Computed values

PET-OMat-S (machine-learned potential) run on Ba2InO3Br (space group P4/nmm), +2% biaxial strain in the (001) plane finished: E_strained − E_unstrained = 5.934 meV/atom, direction-averaged in-plane stress σ_ip (positive for tension) = 2.265 GPa
r2SCAN meta-GGA run on Sc2InGaN4 (space group Cmmm, No. 65), under biaxial strain of +3.6% in the (100) plane, other dimensions fixed finished: E_strained − E_unstrained = 41.09 meV/atom, direction-averaged in-plane stress σ_ip (positive for tension) = 15.23 GPa
GFN1-xTB (tight binding) run on 8H-SiC (space group P63mc), +0.5% biaxial strain in the (0001) plane finished: E_strained − E_unstrained = 0.858 meV/atom, direction-averaged in-plane stress σ_ip (positive for tension) = 2.421 GPa
WC run on antifluorite Mg2Si, +2% [111] uniaxial strain, lateral dimensions fixed finished: E_strained − E_unstrained = 2.850 meV/atom, uniaxial tensile stress (negative in compression) = 2.151 GPa
TM run on Mg2ZnO3 (space group I4/mmm, No. 139), ε_[001] = -1.6%, uniaxial finished: E_strained − E_unstrained = 2.061 meV/atom, uniaxial tensile stress (negative in compression) = -4.282 GPa
PET-MAD-S 1.6 (machine-learned potential) run on LaRh2Zn3 (space group P6/mmm, No. 191), +2% [1-100] uniaxial strain, lateral dimensions fixed finished: E_strained − E_unstrained = 2.522 meV/atom, uniaxial tensile stress (negative in compression) = 2.291 GPa
DFT (PBEsol) run on MgGeP2 (space group I-42d), +2% biaxial strain in the (100) plane, other dimensions held finished: E_strained − E_unstrained = 7.845 meV/atom, direction-averaged in-plane stress σ_ip (positive for tension) = 2.750 GPa
DFT (PBEsol) run on MgZn2S3 (space group I-4m2, No. 119), [001]–[110] shear strain: +1.5% finished: E_strained − E_unstrained = 0.507 meV/atom, stress in shear = 0.532 GPa
r2SCAN meta-GGA run on AlB2-type YSi2, ε_[1-100] = +3.6%, uniaxial (remark: doubtful) finished: E_strained − E_unstrained = -8.616 meV/atom
r2SCAN meta-GGA run on Li2MgGeTe4 (space group I-4), +2% biaxial strain in the (001) plane finished: E_strained − E_unstrained = 1.787 meV/atom, direction-averaged in-plane stress σ_ip (positive for tension) = 0.440 GPa
MACE-MPA-0 (machine-learned potential) run on Ca2SnGeSe4 (space group P2/m, No. 10), -2.25% (001) biaxial strain finished: E_strained − E_unstrained = 6.827 meV/atom, direction-averaged in-plane stress σ_ip (positive for tension) = -1.870 GPa
LAK run on α′-Ag3In, ε_[111] = +0.5%, uniaxial (remark: doubtful: the k-mesh, or the interpolation on it, may be too coarse) finished: E_strained − E_unstrained = 0.005 meV/atom, uniaxial tensile stress (negative in compression) = 0.132 GPa
r2SCAN meta-GGA run on ordered Ge0.25Si0.75 (space group Pmmn, No. 59), +3% (001) biaxial strain finished: E_strained − E_unstrained = 18.89 meV/atom, direction-averaged in-plane stress σ_ip (positive for tension) = 4.777 GPa
PET-OMAD-S (machine-learned potential) run on ordered Mg0.5Cd0.5Te (space group R3m, No. 160), ε_[0001] = -3%, uniaxial finished: E_strained − E_unstrained = 3.987 meV/atom, uniaxial tensile stress (negative in compression) = -1.268 GPa
PET-OMat-S+D3(BJ) (machine-learned potential) run on wurtzite ZnS (space group P6_3mc, No. 186), [1-100]–[0001] shear strain: +4.5% finished: E_strained − E_unstrained = 3.463 meV/atom, stress in shear = 1.266 GPa
MACE-MPA-0 (machine-learned potential) run on Si2CN4 (space group Aea2, No. 41), [001]–[100] shear strain: +2.25% finished: E_strained − E_unstrained = 1.594 meV/atom, stress in shear = 1.662 GPa
DFT (PBEsol) run on SnS (space group Pnma, No. 62), ε_[001] = +1.2%, uniaxial finished: E_strained − E_unstrained = 0.185 meV/atom, uniaxial tensile stress (negative in compression) = 0.291 GPa
r2SCAN meta-GGA run on ordered CaS0.5Se0.5 (space group R-3m, No. 166), +0.75% (0001) biaxial strain finished: E_strained − E_unstrained = 0.866 meV/atom, direction-averaged in-plane stress σ_ip (positive for tension) = 0.811 GPa
AM05 run on chalcopyrite ZnGeP2 (space group I-42d), -0.5% biaxial strain in the (001) plane finished: E_strained − E_unstrained = 0.463 meV/atom, direction-averaged in-plane stress σ_ip (positive for tension) = -0.673 GPa
GFN1-xTB (tight binding) run on B7P2As3Sb2 (space group R3m, No. 160), +1.2% (11-20) biaxial strain finished: E_strained − E_unstrained = 4.268 meV/atom, direction-averaged in-plane stress σ_ip (positive for tension) = 4.071 GPa
r2SCAN meta-GGA run on MgBeGe2P4 (space group I-4), -3.6% biaxial strain in the (001) plane finished: E_strained − E_unstrained = 21.91 meV/atom, direction-averaged in-plane stress σ_ip (positive for tension) = -5.187 GPa
rVV10 run on Sn3O4 (space group P2_1/c, No. 14), +1.2% (100) biaxial strain finished: E_strained − E_unstrained = 2.055 meV/atom, direction-averaged in-plane stress σ_ip (positive for tension) = 1.570 GPa
Stillinger-Weber (force field) run on Zn4SSe2Te (space group I-42m), -2% uniaxial strain along [001] finished: E_strained − E_unstrained = 2.054 meV/atom, uniaxial tensile stress (negative in compression) = -1.380 GPa
r²SCAN+D4 run on In3Al2AsSb4 (space group R3m, No. 160), -1% (0001) biaxial strain finished: E_strained − E_unstrained = 2.172 meV/atom, direction-averaged in-plane stress σ_ip (positive for tension) = -1.137 GPa
r²SCAN+D3(BJ)-ATM run on Cs5F4Cl (space group C2/m, No. 12), [100]–[010] shear strain: +1.12% finished: E_strained − E_unstrained = 0.183 meV/atom, stress in shear = 0.177 GPa
DFT (PBEsol) run on scheelite-type LuVO4, +1.2% (110) biaxial strain finished: E_strained − E_unstrained = 2.278 meV/atom, direction-averaged in-plane stress σ_ip (positive for tension) = 2.727 GPa
MACE-MPA-0 (machine-learned potential) run on Ga5AlP4Sb2 (space group Pmm2, No. 25), -1.5% (001) biaxial strain finished: E_strained − E_unstrained = 3.168 meV/atom, direction-averaged in-plane stress σ_ip (positive for tension) = -1.449 GPa
HSE06+D3(BJ) run on TiMoS2Te2 (space group P3m1), +3% shear strain between [11-20] and [0001] finished: E_strained − E_unstrained = 1.102 meV/atom, stress in shear = 0.543 GPa
PBEsol+U run on BaAg2TiF8 (space group P2/m, No. 10), +0.75% (100) biaxial strain finished: E_strained − E_unstrained = 0.504 meV/atom, direction-averaged in-plane stress σ_ip (positive for tension) = 0.713 GPa
DFT-LDA run on KTaO3 (space group Pm-3m), +2% uniaxial strain along [111], other dimensions held finished: E_strained − E_unstrained = 4.843 meV/atom, uniaxial tensile stress (negative in compression) = 6.811 GPa
r2SCAN meta-GGA run on SrAl2C2 (space group P-3m1, No. 164), under biaxial strain of +2.4% in the (0001) plane, other dimensions fixed finished: E_strained − E_unstrained = 15.11 meV/atom, direction-averaged in-plane stress σ_ip (positive for tension) = 6.793 GPa
r2SCAN meta-GGA run on BaAu2P4 (space group Fddd, No. 70), -1% (010) biaxial strain finished: E_strained − E_unstrained = 0.855 meV/atom, direction-averaged in-plane stress σ_ip (positive for tension) = -0.580 GPa